Simulation summary

With PBE, we obtain for Hf3ZrO8 (I-42m) (+1.2% biaxial strain in the (100) plane) a lattice constant c of 10.61 Å, a density of 9.061 g/cm³, a mean distance to the nearest neighbour of 2.062 Å, a shortest distance from O to its first shell of neighbours of 2.055 Å, a longest distance from O to its first shell of neighbours of 2.082 Å and a strain normal to the (100) plane of -0.441 %.

Calculations on Al5InN6 (R32) with LDA (remark: doubtful: it includes the strain energy of another functional's geometry) yield a formation energy of -1.32 eV/atom.

Calculations on MoWS2Se2 (P3m1) (-2.4% biaxial strain in the (0001) plane) with SevenNet-l3i5+D3(BJ) (machine-learned potential) yield a volume of 18.1 Å³/atom.

With PBE+D3, we obtain for CaBaF2Cl2 (R3m) an electron effective mass of 0.53 m_e.

Calculations on Al3ScC3 (P6_3/mmc) with PET-MAD-S 1.6 (machine-learned potential) yield a bulk modulus of 153 GPa.

Calculations on SnRb8GeS8 (F-43m) (+1.5% uniaxial strain along [001], other dimensions held) with PBEsol yield an energy relative to the unstrained cell of 0.530 meV/atom and a uniaxial stress, positive in tension of 0.393 GPa.

With SevenNet-l3i5+D3(BJ) (machine-learned potential), we obtain for In4PAs2Sb (Amm2) an elastic Debye temperature of 204.6 K.

With PET-OMat-S (machine-learned potential), we obtain for SnZrS4 (Cmmm) a formation energy of -0.83 eV/atom.